First-principles data

Calculations on the Nb3CP (1 3 0) surface (#63) with BEEF-vdW, on RPBE's structures yield an adsorption energy of H by BEEF-vdW of -0.76 eV.